Computed values

## ⅔ CH3 + ⅓ CCH on Ge(111) at +1.2% strain
LDA results
grafting energy (ΔE_graft): 0.229 eV per site
ionization potential: 3.65 eV